With r²SCAN shifted to the HSE06 gap + SOC, we obtain for AuBiO₂ (C2/m) a 589 nm refractive index along an indicatrix axis inclined at 8° to a of 2.62, a refractive index approximately perpendicular to (001) at a wavelength of 589 nm of 2.79 and a RI at 589 nm (along b) of 2.86. With r²SCAN+U, we obtain for SrV₂P₄O₁₄ (P-1) an effective density of states in the valence band at 300 K of 6.1e+20 per cm³, a separation of the two highest valence bands in the VBM spin channel of 0.08 eV and an absolute VBM↑–VBM↓ separation of 1.96 eV.